Calculated properties

According to r2SCAN meta-GGA, SnPd6Y2 in P-3m1 has a mean Bader charge (Y) of 1.81 e, a mean Bader charge (Pd) of -0.68 e and a mean Bader charge (Sn) of 0.47 e.

According to r2SCAN meta-GGA, ScMnPt2 in I4/mmm has a volume of 16 Å³ per atom.